DFT results

chalcopyrite silver indium sulfide / DD-r2SCANH with spin-orbit coupling / offset of the lowest direct gap above the band gap computed with DD-r²SCANH 0.00 eV
zinc-blende cadmium sulphide / DD-r2SCANH with spin-orbit coupling / offset of the lowest direct gap above the band gap computed with DD-r²SCANH 0.00 eV
IrBiSe (#198) / DD-r2SCANH with spin-orbit coupling / offset of the lowest direct gap above the band gap computed with DD-r²SCANH 0.44 eV
Ba₃Te₂O₉ (#167) / DD-r2SCANH with spin-orbit coupling / offset of the lowest direct gap above the band gap computed with DD-r²SCANH 0.00 eV
yttrium orthovanadate (YVO₄) (#141) / DD-r2SCANH with spin-orbit coupling / offset of the lowest direct gap above the band gap computed with DD-r²SCANH 0.00 eV
Ga₂CuAsTe₂ (#119) / DD-r2SCANH with spin-orbit coupling / offset of the lowest direct gap above the band gap computed with DD-r²SCANH 0.00 eV
In₂AgAsS₂ (#119) / DD-r2SCANH with spin-orbit coupling / offset of the lowest direct gap above the band gap computed with DD-r²SCANH 0.00 eV